DFT results

[HSE06] ordered In0.5Al0.5P0.5Sb0.5 (P2_1/m), (001) plane strained biaxially by -1%: N(E) within ~0.2 eV of EF = 0.215 states/eV per atom, strain-induced change in total energy = 1.613 meV/atom, average in-plane stress (σxx + σyy)/2 (tensile > 0) = -1.117 GPa
[r2SCAN] Cu2ZnGeSe4 (Pmn21) (remark: doubtful: the gap is so narrow that the bands may be inverted): hole eff. mass (directional harmonic avg.) = 0.144 mₑ
[r2SCAN+rVV10] C6H5NO2 (P-1): computed Eg^dir = 3.642 eV
[rVV10] Ge8H26Al2N4 (P-1): electron band mass = 0.55 mₑ
[MACE-MPA-0 (machine-learned potential)] Ir6CoSi7 (P4/mmm): ΔHf = -0.33 eV atom⁻¹
[r2SCANh] ordered Na0.25Li0.75AuBr2 (R-3m), +2.4% (0001) biaxial strain, out-of-plane dimension fixed: computed Eg^dir = 3.922 eV
[PBEsol] L12 Mn3Ge, +1.6% (111) biaxial strain, out-of-plane dimension fixed: net magnetic moment μ = 1.29 μB per atom [expt.: unstrained Mn3Ge (D0_22, I4/mmm): saturation moment per atom = 0.23 μB (298 K, composition Mn3.4Ge)]
[PBEsol] CaCoS2O8 (C2/m), uniaxial [100] strain of -0.5%: highest spin moment of any atom = 2.608 μ_B, strain-induced change in total energy = 0.152 meV/atom, longitudinal stress in uniaxial tension (+) or compression (−) = -0.350 GPa
[LDA] Cu3AsSe4 (P-43m): computed band gap Eg = 0.00 eV [expt.: Cu3AsSe4 (I-42m): band gap = 0.88 eV (298 K)]
[WC] inverse Heusler Mn2CoGe, (001) plane strained biaxially by -1.5%: computed band gap Eg = 0.00 eV
[PBEsol+DMFT] CrBiTe2 (R-3m): computed band gap Eg = 0.00 eV
[r2SCAN] LuVAsO (Pmma): hole eff. mass (directional harmonic avg.) = 1.226 mₑ, highest spin moment of any atom = 2.087 μ_B
[LDA] ordered In0.5Ga0.5Te (I4cm) (remark: doubtful: it includes the strain energy of another functional's geometry): total energy with respect to the I222 structure = -47.64 meV/atom
[PBEsol] YbFCl (P4/nmm), at 3 gigapascals: hole eff. mass (directional harmonic avg.) = 1.010 mₑ, median optical transition energy = 10.41 eV
[PBEsol] Ni3AgSb2Bi (Cm): computed band gap Eg = 0.00 eV
[PBEsol] Y2NiSnO6 (P4/mmm): volume = 11.9 Å^3/atom